With WC, we obtain for CaAuAg3 (I4mm) (remark: doubtful: it includes the strain energy of another functional's geometry) a formation enthalpy of -0.24 eV/atom.
With PET-OMat-S (machine-learned potential), we obtain for Rb4CuAgP2 (No. 12) (C2/m ordered phase, 33% dissimilar pairs) a formation enthalpy of -0.30 eV/atom.
With HSE, we obtain for RbAuTeSe2 (C2/c) (remark: doubtful: it includes the strain energy of another functional's geometry) a formation enthalpy of -0.50 eV/atom.
Calculations on Pb4ZnSeTe4 (No. 160) with AM05 (remark: doubtful: it includes the strain energy of another functional's geometry) yield a formation enthalpy of -0.23 eV/atom.